Calculated properties

According to r²SCAN, the (110) surface of Ti6C3N2 [C2/m] (13.0 Å film) has an electron work function of 2.89 eV.
According to r²SCAN0, gurimite (Ba3V2O8) has a calculated largest gap near EF of 6.637 eV and a calculated energy gap between occupied and unoccupied states of 6.637 eV. Experiment gives it an optical gap of 4.0 eV (rhombohedral, fundamental absorption boundary, optical absorption).